Computed values

We ran HSE06 on r²SCAN geometries on an O atom (bonded to 1 In and 2 Ga; 2.37 Å from the defect) at interstitial H (charge -1; as a hydroxyl; nearest metals Zn at 2.1 Å, Ga at 2.3 Å, Ga at 2.5 Å, In at 2.9 Å and In at 3.2 Å) in amorphous InGaZnO4 (cooled at 270 K/ps) (remark: such values missed their lab check; a learned potential made the glass; metals trap two of the electrons, and in HSE06 such forms are almost never as stable as charge +1; includes a lasting rearrangement of the glass) and found that its nuclear quadrupole coupling constant C_Q of ¹⁷O is 4.40 MHz.